Simulation summary

We ran DFT (r2SCAN) on CoCrP<sub>2</sub> (space group Pmn2<sub>1</sub>, No. 31) and found that its modulus of the cobalt nuclear quadrupole coupling e²Qq/h is 4.09 MHz and its highest ν<sub>NQR</sub>(Co) is 0.828 MHz.

When HfMn<sub>3</sub>Ba<sub>4</sub>O<sub>12</sub> (space group R-3m, No. 166) is calculated with r2SCAN+U, the shear modulus G is 69.3 GPa, the tensile modulus is 178 GPa, the ν is 0.28, the calculated density is 6.75 g/cc, the bulk modulus is 135 GPa and the universal elastic anisotropy index is 0.55.

When GaAgFr<sub>2</sub>Cl<sub>6</sub> (space group Fm-3m, No. 225) is calculated with r2SCAN+rVV10, the average volume of francium atoms by Bader partitioning is 37.9 Å3, the average volume of silver atoms by Bader partitioning is 18.9 Å3, the average volume of gallium atoms by Bader partitioning is 9.4 Å3 and the average volume of chlorine atoms by Bader partitioning is 27.6 Å3.

We ran GW (G0W0@r2SCAN) on Dy<sub>4</sub>Te<sub>3</sub>S<sub>4</sub> (space group C2/m, No. 12) (remark: 4f levels left out) and found that its theoretical E<sub>gap</sub> is 2.5 eV.

We ran DFT (r2SCAN) on Zn2AsPO7 (space group Cm) and found that its P–O nearest-neighbor distance is 1.51 angstrom, its As–O nearest-neighbor distance is 1.67 angstrom and its Zn–O nearest-neighbor distance is 1.98 angstrom.

When Al<sub>2</sub>GaCa (space group Pnma, No. 62) is calculated with DFT (r2SCAN), the compression modulus is 57 GPa.

We ran DFT (r2SCAN) on In<sub>2</sub>Ni<sub>4</sub>GdLa (space group Pmm2, No. 25) and found that its saturation magnetization is 0.56 T and its spin polarization of the density of states at the Fermi level is 3 %.

When SnBa<sub>3</sub>N (space group Pm-3m, No. 221) is calculated with r2SCAN+rVV10, the saturation magnetization is 0.054 T and the spin polarization of the density of states at the Fermi level is -72 %.

We ran DFT (r2SCAN) on FeMnB<sub>2</sub> (space group Pmn2<sub>1</sub>, No. 31) and found that its Mn 3d partial density of states at the Fermi level per eV per Mn atom is 0.64, its Fe 3d partial density of states at the Fermi level per eV per Fe atom is 0.75 and its B 2p partial density of states at the Fermi level per eV per B atom is 0.11.

When Y<sub>2</sub>PbO<sub>4</sub> (space group Fd-3m, No. 227) is calculated with DFT (r2SCAN), the energy offset between the first and second valence bands is 0.00 eV.

When CrBaF<sub>5</sub> (space group C2/c, No. 15) is calculated with r2SCAN+U, the V<sub>zz</sub>(Ba) is -4.23 ×10²¹ V/m², the asymmetry parameter of the electric field gradient at Ba is 0.82, the modulus of the barium nuclear quadrupole coupling e²Qq/h is 24.2 MHz, the highest ν<sub>NQR</sub>(Ba) is 13.4 MHz, the V<sub>zz</sub>(Cr) is 7.10 ×10²¹ V/m² and the asymmetry parameter of the electric field gradient at Cr is 0.77.

We ran DFT (r2SCAN) on AuZr<sub>2</sub>HfN (space group P4/mmm, No. 123) and found that its shear modulus G is 85.1 GPa, its tensile modulus is 220 GPa, its ν is 0.29, its calculated density is 11 g/cc, its bulk modulus is 175 GPa and its universal elastic anisotropy index is 0.35.

When IrLaSi<sub>2</sub> (space group Cmcm, No. 63) is calculated with DFT (r2SCAN), the C<sub>44</sub> is 61.9 GPa, the C<sub>55</sub> is 39.5 GPa and the C<sub>66</sub> is 66.0 GPa.

When K4BiSc3O8 (space group R-3m) is calculated with r2SCAN shifted to the HSE06 gap, the long-wavelength index of refraction is 1.98, the high-frequency relative permittivity is 3.93, the 589 nm refractive index is 2.04, the birefringence Δn at long wavelengths is 0.118, the birefringence at 589 nm is 0.125 and the Abbe no. is 25.

When double perovskite PtNiLa<sub>2</sub>O<sub>6</sub> is calculated with r2SCAN+U, the Néel temperature is 18 K, the T<sub>ord</sub> (mean field) is 26 K, the θ<sub>CW</sub> is -15 K, the energy span of the magnon dispersion is 7.5 meV and the max. magnon speed is 4.3 km/s.

We ran DFT (r2SCAN) on Ti2Ta2Nb5 (space group P-1) and found that its unscreened plasma energy of the conduction electrons is 4.77 eV, its lowest unscreened intraband plasma energy over electric-field directions is 4.50 eV, its lowest-energy plasmon is 10.22 eV, its localized surface plasmon resonance quality factor −ε<sub>1</sub>/ε<sub>2</sub> at 633 nm is 0.39, its solar absorptance of an opaque sample is 31 % and its visible light transmittance of a 10 nm film is 29 %.